Computed values

tetragonal LuScO₂Cl₂ in P4mm / PBE+D3(BJ) / static permittivity: 38.7
hexagonal Ga₂SeS in P6₃mc / PBE+D3(BJ) (remark: doubtful) / static permittivity: 9.5
Ba3ZrHf2O9 in P4/mmm, +0.5% biaxial strain in the (001) plane / PBEsol / static permittivity: 52.2
orthorhombic hafnium dioxide in Pbca / revPBE / static permittivity: 20.8; vs experiment: HfO2 (phase not stated): static permittivity 25 (gate dielectric)
tetragonal C₃Si in P4̄m2, (001) plane strained biaxially by -1% / RPBE / static permittivity: 8.8
orthorhombic GaAl₄Sb₅ in Imm2, +1.5% (100) biaxial strain, out-of-plane dimension fixed / PBEsol (remark: doubtful) / static permittivity: 15.1
SiGeO4 in Cmmm, +1.5% uniaxial strain along [001] / PBE / static permittivity: 13.3
rhombohedral NaYAsBr in R3m, (0001) plane strained biaxially by +1% / LDA / static permittivity: 14.6
orthorhombic GeSi₃O₈ in Cmmm, (001) plane strained biaxially by -0.8% / PBEsol / static permittivity: 11.1
tetragonal ScBAl₂N₄ in P4̄2m / PBEsol / static permittivity: 13.1
hexagonal Mg₂Cl₃Br in P6̄m2 / r2SCAN / static permittivity: 7.1
rhombohedral MgCdSe₂ in R3m, (101̄0) plane strained biaxially by +0.5% / r2SCAN / static permittivity: 8.2